rutile magnesium fluoride (space group P4_2/mnm), nitrogen incorporated on the fluorine sublattice | DFT-HSE06 (remark: a further charge may be stable) | highest stable charge 3 e | lowest stable charge -2 e
In-Ga-Zn oxide (amorphous, 2:1:3 metal atomic ratio), O atom (bonded to 4 Zn; 2.68 Å from the defect) at interstitial H (charge -1; as H on metal; nearest metals Ga at 1.7 Å, Zn at 2.0 Å, Zn at 2.4 Å, Zn at 2.8 Å and Zn at 3.2 Å) | LAK on r²SCAN geometries (remark: such values missed their lab check; a learned potential made the glass; usually not the lowest form at this charge) | quadrupole coupling C_Q of ¹⁷O 1.85 MHz